Crystal; Symmetry; System; experiment; Theory; Result
Au3HfTe4 (gold hafnium telluride); P-43m; -; -; r2SCAN+rVV10; "density 9.11 g/cm³; energy above competing phases 58 meV/atom; cohesive energy 3.84 eV/atom; states at Fermi level 0.45 per eV per atom"
TmV3O9 (thulium vanadium oxide); C2/c; -; -; r²SCAN; "density 3.34 g/cm³; energy above competing phases 29 meV/atom"
diopside (CaMgSi2O6); -; -; density = 3.31 g/cm³ (diopside, single crystal, 298 K); r2SCAN+rVV10; "density 3.31 g/cm³; energy above competing phases -19 meV/atom; cohesive energy 6.32 eV/atom"
intermetallic Sr3Sn5; Cmcm; -; -; r²SCAN; "density 5.60 g/cm³; energy above competing phases 22 meV/atom; cohesive energy 3.34 eV/atom; states at Fermi level 0.40 per eV per atom"
intermetallic Ti3VMo; C2/m; -; -; r²SCAN; "density 5.99 g/cm³; energy above competing phases 16 meV/atom; cohesive energy 4.91 eV/atom; states at Fermi level 1.08 per eV per atom"
Bi2Zr2O7 (bismuth zirconium oxide); Fd-3m; -; -; r²SCAN; "density 7.67 g/cm³; energy above competing phases 75 meV/atom; cohesive energy 5.81 eV/atom"
ZnIn2SnP4 (zinc indium tin phosphide); I-4; -; -; r²SCAN; "density 4.63 g/cm³; energy above competing phases 3 meV/atom; cohesive energy 3.20 eV/atom"
Ti16MnC8As7; P-6m2; -; -; r²SCAN; "density 5.61 g/cm³; energy above competing phases 78 meV/atom; cohesive energy 5.90 eV/atom; states at Fermi level 0.51 per eV per atom"
Eu4Sb2O; I4/mmm; -; -; r²SCAN; "density 7.21 g/cm³; energy above competing phases -43 meV/atom; cohesive energy 4.19 eV/atom; states at Fermi level 0.07 per eV per atom"
TiGeTe4; P2/m; -; -; r2SCAN+rVV10; "density 6.16 g/cm³; energy above competing phases 80 meV/atom; cohesive energy 3.53 eV/atom; states at Fermi level 0.50 per eV per atom"
Zn11GeMo12O48; C2; non-spin-polarized; -; r2SCANh; density 5.81 g/cm³
MoBe; Cmcm; -; -; r²SCAN; "density 7.54 g/cm³; energy above competing phases 25 meV/atom; cohesive energy 4.94 eV/atom; states at Fermi level 0.17 per eV per atom"
SnB2S4; Cccm; -; -; r2SCAN+rVV10; "density 3.47 g/cm³; energy above competing phases 42 meV/atom; cohesive energy 4.52 eV/atom"
intermetallic Ti5Cr; Cmmm; -; -; r²SCAN; "density 4.74 g/cm³; energy above competing phases 56 meV/atom; cohesive energy 4.43 eV/atom; states at Fermi level 0.84 per eV per atom"
wurtzite CdSe; P63mc; -; density = 5.66 g/cm³, cohesive energy = 484 kJ/mol (heats of formation); r2SCAN+rVV10; "density 5.59 g/cm³; energy above competing phases -379 meV/atom; cohesive energy 2.73 eV/atom"
SrZnGe2 (strontium zinc germanide); Cmcm; -; -; r2SCAN+rVV10; "density 5.69 g/cm³; energy above competing phases 20 meV/atom; cohesive energy 3.41 eV/atom; states at Fermi level 0.25 per eV per atom"
Co21Ga2B6; Fm-3m; -; -; r²SCAN; "density 8.53 g/cm³; energy above competing phases 33 meV/atom; cohesive energy 5.01 eV/atom; states at Fermi level 0.89 per eV per atom"
LiMgPtSb; F-43m; -; -; r2SCAN+rVV10; "density 8.58 g/cm³; energy above competing phases 124 meV/atom; cohesive energy 3.73 eV/atom; states at Fermi level 0.08 per eV per atom"
NbMoS4; P-6m2; -; -; rev-vdW-DF2; "density 4.72 g/cm³; energy above competing phases 19 meV/atom; states at Fermi level 0.45 per eV per atom"
MgCd2TeSe2; Cmc21; -; -; r2SCAN+rVV10; "density 4.98 g/cm³; cohesive energy 2.92 eV/atom"
monoclinic HfO2; P21/c; -; density = 10.108 g/cm³ (monoclinic, baddeleyite type, 298 K, X-ray density), cohesive energy = 7.81 eV per atom (monoclinic, atomization enthalpy at 298 K, thermochemical cycle); r²SCAN; "density 10.10 g/cm³; energy above competing phases -389 meV/atom; cohesive energy 7.82 eV/atom"
ScTi2PtN (scandium titanium platinum nitride); I4/mcm; -; -; r²SCAN; "density 8.05 g/cm³; energy above competing phases -33 meV/atom; cohesive energy 6.21 eV/atom; states at Fermi level 0.29 per eV per atom"
Na5YO4 (sodium yttrium oxide); Pbca; -; -; r²SCAN; "density 2.83 g/cm³; energy above competing phases 60 meV/atom; cohesive energy 4.06 eV/atom"
Zn3In2Se6 (zinc indium selenide); R3; -; -; r2SCAN+rVV10; "density 5.38 g/cm³; energy above competing phases 18 meV/atom; cohesive energy 3.15 eV/atom"